DFT results

Formula & Symmetry & Case & Theory & Result \\
\hline
huanzalaite (magnesium wolframate) & - & -3% biaxial strain parallel to (010) & MACE-MPA-0+D3(BJ) (machine-learned potential) & energy relative to the unstrained cell 16.74 meV/atom; mean in-plane stress, positive in tension -8.187 GPa \\
trigonal In3GaTe2Se2 & P3m1 & -1% biaxial strain parallel to (0001) & PET-OMAD-S+D3(BJ) (machine-learned potential) & energy relative to the unstrained cell 1.335 meV/atom; mean in-plane stress, positive in tension -0.777 GPa \\
rhombohedral BaPbTeSe & R3m & uniaxial strain ε = +1% along [0001] & GGA-PBE & energy relative to the unstrained cell 0.370 meV/atom; uniaxial stress, positive in tension 0.344 GPa \\
spinel Lu2CdSe4 & - & +0.5% biaxial strain parallel to (110) & PET-OMat-S (machine-learned potential) & energy relative to the unstrained cell 0.384 meV/atom; mean in-plane stress, positive in tension 0.436 GPa \\
trigonal Ga2NP & P3m1 & uniaxial strain ε = +0.75% along [11-20] & PET-OMat-S (machine-learned potential) & energy relative to the unstrained cell 0.419 meV/atom; uniaxial stress, positive in tension 1.107 GPa \\
antiperovskite Na3OCl & - & +1% biaxial strain parallel to (111) & PET-OMAD-S (machine-learned potential) & energy relative to the unstrained cell 0.691 meV/atom; mean in-plane stress, positive in tension 0.624 GPa \\
tetragonal GeScInSe4 & I-4m2 & -3% [001] uniaxial strain, lateral dimensions fixed & MACE-MPA-0 (machine-learned potential) & energy relative to the unstrained cell 7.653 meV/atom; uniaxial stress, positive in tension -3.538 GPa \\
hexagonal Mg2LaTe3F & P-6m2 & +1.6% biaxial strain parallel to (0001) & GGA-PBEsol & energy relative to the unstrained cell 4.951 meV/atom; mean in-plane stress, positive in tension 2.011 GPa \\
rhombohedral Zn3TeO6 (trizinc tellurate) & R3 & -1.2% biaxial strain parallel to (0001) & SevenNet-l3i5 (machine-learned potential) & energy relative to the unstrained cell 3.126 meV/atom; mean in-plane stress, positive in tension -3.743 GPa \\
t-elemental selenium & - & uniaxial strain ε = -1.5% along [1-100] & PET-OMAD-S+D3(BJ) (machine-learned potential) & energy relative to the unstrained cell 0.157 meV/atom; uniaxial stress, positive in tension -0.626 GPa \\
monoclinic CuGaW2O8 & P2 & under +1.5% shear between [001] and [010] & GGA-PBEsol & energy relative to the unstrained cell 0.571 meV/atom; shear stress 1.142 GPa \\
SnSiO4 & C2 & +1.5% uniaxial strain along [010], other dimensions held & MACE-MPA-0 (machine-learned potential) & energy relative to the unstrained cell 0.630 meV/atom; uniaxial stress, positive in tension 0.719 GPa \\